r2SCAN predicts that neutral germanium on the rhodium site in Y3RhGe3 (P-1, #2) (28-atom supercell, referenced to the pure elements) has a defect formation energy of 1.65 eV.
r2SCAN gives neutral aluminum on the vanadium site in V2AlN (P63/mmc, #194) (32-atom simulation cell) a density of states within about 0.4 eV of the Fermi level of 0.659 states/eV per atom.
PBEsol gives neutral strontium on the antimony site in SrAu4Sb (F-43m, #216) (24-atom supercell, referenced to the pure elements) a defect formation energy of -1.58 eV.
SCAN predicts that a rhodium atom occupying an indium lattice site in fluorite-type PtIn2 (1 out of 16) (remark: doubtful: it includes the strain energy of another functional's geometry) has a substitution energy of 1.12 eV.
HSE06 predicts that YAuAgIn (Imm2, #44) has a volume of 21.0 Å³/atom.
MACE-MPA-0 (machine-learned potential) gives Ti4RuPd (P4/mmm, #123) a shear modulus (Hill average) of 64.54 GPa, a Young's modulus (Hill average) of 171.6 GPa, an elastic constant C11 of 275.5 GPa, an elastic constant C12 of 105.8 GPa, an elastic constant C13 of 129.2 GPa and an elastic constant C33 of 232.7 GPa.
HSE06 predicts that NiCuAl2(110) (Fm-3m, #225) (d_slab = 8.2 Å) has a computed band gap of 0.00 eV.
optB88-vdW gives a lutetium atom occupying a scandium lattice site in Sc3RuGa3Ge2 (P31m, #157) (1 out of 9) a density of states within about 0.4 eV of the Fermi level of 0.338 states/eV per atom.
PBEsol gives a sheet of CdSn2O2Br2 (C2/m, #12) (3L) an electron affinity of 3.77 eV.
r2SCAN gives SbRh3 (Pm-3m, #221) a volume of 15.2 Å³/atom.
r2SCAN gives ordered Si2.5Ge1.5C (Cm, #8) a mean distance from C to its 4 nearest neighbours of 2.009 Å.
r2SCAN predicts that Mg2RhAu (Fm-3m) has a lattice constant a of 6.323 Å.
GAM gives GaAl2C (P63/mmc) a density of states within about 0.2 eV of the Fermi level of 0.253 states/eV per atom.
r2SCAN predicts that the (11-20) surface of AuAg3In (R3m) (7.4 Å film) has a density of states within about 0.2 eV of the Fermi level of 0.257 states/eV per atom.
MGGAC predicts that the (0001) surface of TiMo4 (R-3m) (13.6 Å film) has a density of states within about 0.2 eV of the Fermi level of 0.626 states/eV per atom.
r2SCAN+SOC predicts that YRhGa (Pnma, #62) has a density of states within about 0.4 eV of the Fermi level of 0.562 states/eV per atom.
PBEsol predicts that the (010) surface of Rb2NaMnO4 (P21/m) (5.9 Å film) has a largest spin moment on one atom of 1.443 μB.
PBEsol gives a neutral rubidium self-interstitial in Rb2VBr6 (Fm-3m, #225) (36-atom simulation cell) a density of states within about 0.4 eV of the Fermi level of 0.418 states/eV per atom, a spin polarisation near the Fermi level of 99.67 %, a net spin moment of the cell of 5 μB and a largest spin moment on one atom of 1.272 μB.
MVS predicts that an arsenic atom occupying a sulfur lattice site in RaSrS2 (R-3m, #166) (1 out of 14) has a computed widest gap near the Fermi level of 1.299 eV and a computed gap between filled and empty levels of 0.605 eV.
PBEsol predicts that Mg2Hg2SeTe3 (Pm) has an energy of formation of -0.53 eV/atom.
HSE06 predicts that Pb4SSe2Te (P4/mmm, #123) has a computed smallest direct gap of 0.493 eV.
BEEF-vdW gives ordered CuS0.5Te0.5(110) (I-42d, #122) (d_slab = 3.9 Å) a surface energy of 0.35 J/m2.
r2SCAN predicts that a sodium atom occupying a strontium lattice site (next to 8 Ag and 4 Zn) in Sr2Ag3Zn (Fmmm, #69) (1 out of 12) has a lattice constant a of 8.325 Å, a lattice constant b of 9.303 Å, a lattice constant c of 16.16 Å, a mean distance from the doped site to its 12 nearest neighbours of 3.343 Å and a change in volume per atom of -1.042 %.
PBEsol predicts that a silicon atom occupying an aluminum lattice site (7-fold site) in LaAl3Ge2 (P63/mmc, #194) (1 out of 18) has a substitution energy of 0.30 eV.
PBEsol predicts that a manganese atom occupying a tin lattice site in Ti5Sn3 (P63/mcm, #193) (1 out of 12) has a substitution energy of 1.32 eV.
SevenNet-0 (machine-learned potential) predicts that Li2SnS3 (Cc, #9) has an energy of formation of -0.91 eV/atom.
r2SCAN+rVV10 predicts that Co2PdSi2(100) (P4/mbm, #127) (d_slab = 13.2 Å) (remark: doubtful: the cells may be in different spin or electronic states, so their differences needn't come from the stated change) has a work function of 4.90 eV.
r2SCAN predicts that a neutral tin self-interstitial in La2Pd6BSn (C2/m, #12) (30-atom simulation cell) has a largest shift of a host atom of 1.405 Å.
r2SCAN+D3(BJ)-ATM predicts that In4Ga3Te6Se (P-1, #2) has a density of states within about 0.4 eV of the Fermi level of 0.425 states/eV per atom.
vdW-DF2 predicts that CaAgGe2(010) (P21/m, #11) (d_slab = 4.2 Å) (remark: doubtful: it includes the strain energy of another functional's geometry) has a surface energy of 0.58 J/m2.
HSE06 gives the neutral selenium vacancy (site 3 of 3) in ordered Cd0.6Hg0.4Se (Cm, #8) (30-atom simulation cell) a mean outward shift of the defect site's first shell of neighbours of -0.140 Å and a largest shift of a host atom of 0.828 Å.
MACE-MPA-0 (machine-learned potential) gives ScAgTe2O8 (Cmmm) an energy of formation of -1.47 eV/atom.